Task: estimate the r2SCAN+rVV10 result for the reaction O-H* + Hf(MeCp)2Me(OMe) → O-Hf(MeCp)2Me* + MeOH (Hf(MeCp)2Me(OMe) = methoxo(methyl)bis(methylcyclopentadienyl)hafnium) at a full inhibitor layer of bis(dimethylamino)dimethylsilane (bound by SiMe2(NMe2)2 + H* → SiC4H12N* + C2H7N; 2.1 per nm²), less one molecule per cell, on a-SiO₂ with a surface OH coverage of 4.1 per nm² (A = 1.45 nm² per cell) (remark: one patch of a glass that a learned potential made; the reference layer relaxed to a lower form; the slab has a lower form).
Answer: shorter forming-or-breaking H-O distance at the TS 1.15 Å, max of the two reacting H-O distances at the TS 1.23 Å, shorter forming-or-breaking Hf-O distance at the TS 2.12 Å and max of the two reacting Hf-O distances at the TS 2.62 Å

Task: estimate the scalar-relativistic PBE0 result for the V + Co system (two neutral atoms in free space) (lowest state found, referenced to the free atoms) (remark: not checked against measurements).
Answer: interaction potential at an internuclear distance of 1.8 Å -0.293 eV

Task: estimate the r2SCAN meta-GGA result for an extra La atom in amorphous AlN (charge +1, mean over cells) (remark: a learned potential made the glass).
Answer: Bader atomic charge of La at the TS of the hop 1.81 e, total magnetic moment at the transition state of migration 0 μB, nearest-neighbour distance of La at the migration saddle point 2.23 Å and host strain energy at the saddle point of the hop 9.85 eV

Q: What does ωB97X-D3(BJ) give for the gas-phase ligand exchange Ga(C2H5)3 + SiH2Cl2 → Ga(C2H5)2Cl + SiH2ClCH2CH3?
A: The length of the newly formed Ga–Cl bond in the first product is 2.17 Å, the first-product Mayer bond order for the newly created Ga–Cl bond is 1.03, the Hirshfeld charge q(Ga) in the first product is 0.51 e, the length of the newly formed Si–C bond in the second product is 1.86 Å, the Si–C Mayer bond order in the second product (new bond) is 1.08 and the Si Hirshfeld charge (product 2) is 0.34 e.

Q: What does PBE0-D3(BJ)//ωB97X-D3(BJ) give for the gas-phase dissociative ionization e⁻ + CoHCl2 → CoHCl + Cl⁺ + 2 e⁻ (remark: not checked against measurements)?
A: The thermochemical onset at 0 K is 15.71 eV.

Q: What does DFT (PBEsol) give for Al_Ir-V_Ir in fcc iridium (space group Fm3̄m, #225) (at the lowest point of the migration energy curve) (remark: this method missed its lab check)?
A: The P_min, lowest principal value of the elastic dipole tensor Pij (P > 0 for expansion) is -13.7 eV, the median of the three elastic dipole tensor eigenvalues (positive when the crystal tends to expand) is -13.3 eV and the largest principal value of the elastic dipole tensor (positive for lattice expansion) is -12.1 eV.

Task: estimate the transition-state theory on r2SCAN+rVV10 result for MoF6 adsorbed on a full inhibitor layer of pyridine (bound by pyridine → C5H4N* + ½ H2; 4.5 per nm²), less one molecule per cell, on TiN (100), bare (A = 1.78 nm², P = 10 Pa) (remark: not checked against measurements; it binds more strongly between the inhibitors; its electronic state is in doubt; the adsorbed precursor is ionized, so this holds only at about one per cell; with estimated vibrations).
Answer: common logarithm of the fraction of sites occupied by the intact molecule at equilibrium at 400 °C, disregarding reactions 0.0

Task: estimate the r2SCAN + transition-state theory with r2SCAN vibrations result for the V_Si defect in titanium disilicide (space group Cmcm, #63) (remark: this method missed its lab check on diffusion in compounds).
Answer: log10 of the defect diffusion coefficient along the b axis in cm²/s at 300 °C -16.5

Q: What does HSE06 on r2SCAN geometries give for an In atom (bonded to 6 O at 2.08 to 2.31 Å) in amorphous In₂O₃ (quenched structure 1, no defects) (remark: such values missed their lab check, which had only other elements; a learned potential made the glass)?
A: The indium-115 quadrupolar coupling C_Q is 248 MHz.

Q: What does rev-vdW-DF2 give for an ordered monolayer of the phosphonic acid C8H19O3P (R-PO(OH)2 → RPO3H* + ½ H2, R = octyl) on clean Ru(0001) (remark: not checked against measurements; a small difference, which magnifies errors)?
A: The ΔE_rxn per additional molecule for a coverage change from 3.17 to 3.97 nm⁻² (exothermic if negative) is -2.8 eV and the ΔE_rxn per additional molecule for a coverage change from 3.97 to 4.54 nm⁻² (exothermic if negative) is -3.0 eV.

Task: estimate the optB88-vdW//rev-vdW-DF2 result for surface dissociation of SiCl* to Cl* + Si* on Rh(211) precovered by silicon (23.4 atoms nm⁻²) (in-plane cell area 1.07 nm²) (remark: the same calculation in rev-vdW-DF2 missed its lab check on clean surfaces' barriers; the surface itself rearranges; the layer rearranges into a lower form than its reference; an adsorbed state may be short-lived; the layer has a lower arrangement that the search missed; the barrier may be far too high, as the path may not begin at the reactant's lowest pose; counts from the reactant's rearranged layer; the top may be too high, as its layer is in a higher form than the reactant's; only an estimate, as no saddle converged).
Answer: intrinsic activation energy of the surface step, from the adsorbed reactant 0.53 eV

Q: What does optB88-vdW//rev-vdW-DF2 give for SiH₂I* -> SiHI* + H* on PtSi(011) with Si termination, in the b < a < c setting (remark: not checked against measurements)?
A: The energy of reaction with all species adsorbed separately is -0.28 eV.

Q: What does PBE0-D3(BJ) give for the gas-phase reaction Mg(hfac)2 → Mg(hfac) + hfac (hfac: hexafluoroacetylacetonato) (remark: not checked against measurements)?
A: The bond-breaking enthalpy at 298 K is 536.6 kJ mol⁻¹ and the reaction entropy change at 298 K, 1 bar is 227 J/(mol K).

Task: estimate the r2SCAN meta-GGA result for a Zn atom (bonded to 4 O; 2.57 Å from the defect) at an O vacancy holding one H (charge +1; as H on metal; the missing O was bonded to 2 Ga and 2 Zn; nearest metals Zn at 1.7 Å, Ga at 1.7 Å, Ga at 2.3 Å, Zn at 2.6 Å and Zn at 3.6 Å) in amorphous InGaZnO₄ (remark: such values missed their lab check; a learned potential made the glass).
Answer: ⁶⁷Zn C_Q -17.1 MHz and electric-field-gradient (EFG) asymmetry η 0.56

Task: estimate the r2SCAN on r2SCAN+rVV10 geometries result for a C atom (bonded to 3 H and O) of intact adsorbed SiMe3(OMe) on half-monolayer (2×1) phase of O in triply coordinated sites on Mo(110) (adsorption density 0.89 nm⁻²) (remark: at best metastable, as a reacted form is lower).
Answer: Q_Bader of C (ground state) 0.41 e, Q_Bader of C (final state, incl. core-hole charge) -0.63 e and core-hole-induced increase in the adsorbate's Bader electron count (overestimates CT) 0.35

Q: What does harmonic transition-state theory on r2SCAN+rVV10//rev-vdW-DF2 give for CH₃CH(CH₃)O* → CH₃C(CH₃)O* + H* on W(110) (remark: the same calculation in rev-vdW-DF2 missed its lab check on barriers)?
A: The log₁₀ of the forward rate constant kf (s⁻¹) at 200 °C is 5.6, the log₁₀ of the forward rate constant kf (s⁻¹) at 300 °C is 6.9, the log₁₀ of the forward rate constant kf (s⁻¹) at 400 °C is 7.8 and the lg(k_rev/s⁻¹) at 300 °C, site-normalised, unit coverages is 3.7.

Task: estimate the PBE0-D3(BJ)//ωB97X-D3(BJ) result for gaseous SiH(NiPr2) (name: (diisopropylamido)hydridosilicon) (remark: not checked against measurements).
Answer: ionisation energy (vertical) 8.02 eV and IP_ad 7.53 eV

Task: estimate the TASK on r2SCAN geometries result for crystalline germanium (Fd-3m) doped to 1.4×10²¹ cm⁻³ with substitutional phosphorus (3.12 atomic percent) (periodic arrangement of neutral dopant atoms, undoped bulk r2SCAN cell dimensions, without spin-orbit coupling, E_CBM evaluated at L) (remark: not checked against measurements).
Answer: rigid-band EF − E_CBM of the pure host at equal electron concentration 0.564 eV and Fermi-level DOS of the undoped crystal in the rigid-band approximation (RBA) at the same electron density n 6.5e+21 per eV per cm³

Task: estimate the r2SCAN+rVV10 result for wurtzite GaN co-doped with Mg (8.33% of cation sites) and Zr (8.33% of cation sites) (zero pressure, single Ga₄₀Mg₄Zr₄N₄₈ SQS realization, uniform (no nucleation or domain walls) switching through the layered hexagonal structure).
Answer: mean anion displacement relative to the cations 1.235 Å and Z* of an anion averaged over its travel -2.99 e

Task: estimate the scalar-relativistic r2SCAN result for an isolated pair of neutral Cr and In atoms (lowest electronic state found, the interaction energy over the bare nuclei's repulsion) (remark: not checked against measurements).
Answer: interatomic screening function at 0.6 Å separation 0.0371, interatomic screening function at 0.7 Å separation 0.0245, interatomic screening function at 0.8 Å separation 0.0169, interatomic screening function at 0.9 Å separation 0.0121, interatomic screening function at 1 Å separation 0.00890 and interatomic screening function at 1.1 Å separation 0.00659

Task: estimate the PBEsol + Boltzmann transport result for AlB2-type scandium diboride (remark: the same calculation in r2SCAN missed its lab check).
Answer: a-axis phonon-limited resistivity at 673 K 23.4 μΩ-cm, ρph along the c axis at 673 K 28.0 μΩ-cm and phonon-limited electrical resistivity at 673 K, averaged over directions 24.7 μΩ-cm

Task: estimate the DFT-LDA result for rutile TiO2 with 1 Al for Ti and 1 interstitial H in 8 formula units (lowest arrangement found, (110) film at +2% biaxial strain, space group P1, the ideal rutile cell's axes a ≤ b) (remark: not checked against measurements; undoped rutile TiO2 comes out much too soft; includes local shifts around the defects).
Answer: average polar displacement of Ti along a 0.039 Å, avg. Ti polar shift ∥ b 0.042 Å and average Ti polar off-centering along c 0.080 Å

Q: What does PBE0-D3(BJ)/SMD//B3LYP-D4 give for the Si-Si bond-breaking attack of HF₂⁻(aq) on the SiH(SiH₃)(OH)-SiH₃ cluster model of silicon (extra explicit waters: 3, etchant: 1 M, mechanism: associative) (remark: this method missed its lab check)?
A: The Gibbs free energy of activation ΔG‡ at 25 °C for the greatest climb from the reactants or any previously reached minimum is 65.1 kJ mol⁻¹ and the log10 of the pseudo-first-order Eyring rate constant per bond in s⁻¹ at 25 °C and 1 mol/L etchant is 1.4.

Q: What does RPBE on r2SCAN geometries give for cobalt diffusing by the vacancy mechanism in TiAlN₂ (space group I4₁/amd, #141) (alloy with ordered site occupancy, diffusing atom at a N lattice site, forming a pair with a missing N atom) (remark: the same calculation in r2SCAN missed its lab check; a lower path may be missing; diffusion in real samples may be far faster)?
A: The diffusion activation energy at the equilibrium vacancy concentration, N₂ reference is 5.23 eV.

Q: What does HSE06 on r2SCAN geometries give for an H atom (of a hydroxyl; nearest O at 0.981 and 2.02 Å; its O has Ga at 1.90 Å (which has 5 O), Zn at 1.96 Å (4 O)) at interstitial H (charge -1; as a hydroxyl; nearest metals Zn at 2.4 Å, Ga at 2.5 Å, Zn at 3.0 Å, In at 3.2 Å and Ga at 3.3 Å) in amorphous In-Ga-Zn oxide (In:Ga:Zn = 4:2:3) (remark: such values missed their lab check, which had only other elements; a learned potential made the glass; it may ionize in a larger cell; metals trap two of the electrons, and in HSE06 such forms are almost never as stable as charge +1; includes a lasting rearrangement of the glass)?
A: The C_Q (e²qQ/h) of ²H is 0.250 MHz and the electric-field-gradient (EFG) asymmetry η is 0.08.

Task: estimate the r2SCAN+rVV10//rev-vdW-DF2 result for tetragonal WSi₂(112) slab with Si termination and a SiCl adsorbate layer (in-plane cell area 1.24 nm²) (remark: not checked against measurements).
Answer: average formation energy ΔE_form per adsorbed species at 0.8 adsorbates/nm², with gaseous SiH₄, HCl and H₂ as references -1.16 eV, average formation energy ΔE_form per adsorbed species at 3.2 adsorbates/nm², with gaseous SiH₄, HCl and H₂ as references -1.35 eV and average formation energy ΔE_form per adsorbed species at 8.0 adsorbates/nm², with gaseous SiH₄, HCl and H₂ as references -1.23 eV

Q: What does RPBE//rev-vdW-DF2 give for CH₃CH(CH₃)NC(CH₃)O* → CH₃CH(CH₂)NC(CH₃)O* + H* on Co(0001) (remark: not checked against measurements)?
A: The energy of reaction with all species adsorbed separately is 0.31 eV.

Q: What does HSE06 on r2SCAN+rVV10 geometries give for V_O point defect at the 180° DW on (100) in o-HfO₂ (Pca2_1) (with the tetragonal pattern reversed and the polar layers in register, charge +2, defect at (0.25, 0.25, 0.25) of the non-polar parent's cell, 4-fold O site, one defect per 51 Å² of wall, wall moving with oxygen crossing the cation plane) (remark: not checked against measurements)?
A: The domain-wall motion barrier without the defect, for the same wall area is 0.097 eV.

Task: estimate the rev-vdW-DF2 result for lone ruthenium atom on a free-standing one-layer 1H-NbS₂ membrane with one missing S atom in the top face (adatom site after deposition from below).
Answer: Bader effective charge of Ru, positive for electron loss 0.19 e, Hirshfeld-partitioned spin magnetization on Ru 0.60 μB, total magnetisation 0.95 μB, shortest Ru–S interatomic distance 2.19 Å and shortest Ru–Nb interatomic distance 2.75 Å

Task: estimate the ωB97M-V/C-PCM//B3LYP-D4 result for the aqueous cleavage of the Si-C bond of Si(OH)3-C≡CH (a cluster model of a low-k film, as made or after a plasma) by HF (extra explicit waters: 3, etchant: 1 M, mechanism: associative) (remark: this method missed its lab check).
Answer: Gibbs free energy of activation ΔG‡ at 25 °C for the greatest climb from the reactants or any previously reached minimum 94.6 kJ mol⁻¹ and log10 of the pseudo-first-order Eyring rate constant per bond in s⁻¹ at 25 °C and 1 mol/L etchant -3.8

Q: What does RPBE give for zinc(II) oxide (space group P6₃mc, #186) (hexagonal wurtzite, tensile loading parallel to [0001], cell otherwise free to deform)?
A: The Cauchy stress at 13.8% tensile strain is 16.9 GPa and the Cauchy stress at 15% tensile strain is 10.8 GPa.

Task: estimate the HSE06 hybrid DFT result for interstitial B in Ge4Se3S (space group P-1) (an ordered alloy) (remark: a lower state may be missing; this method missed its lab check).
Answer: (3+/1+) transition level above the valence band 0.35 eV, (3+/1+) transition level below the conduction band 1.13 eV, (1+/2-) transition level above the valence band 0.94 eV, (1+/2-) transition level below the conduction band 0.54 eV, (2-/3-) triple acceptor level above the valence band 1.05 eV and (2-/3-) triple acceptor level below the conduction band 0.42 eV